W_Al substitution at the Σ5 (310)[001] STGB in Cu3Au-type Al$_{3}$Sc, number of solute atoms per unit GB area = 0.95 nm⁻² by r2SCAN → shortest W-Al distance 2.58 Å, shortest W-Sc distance 3.06 Å, expansion normal to the boundary, relative to the clean one -0.01 Å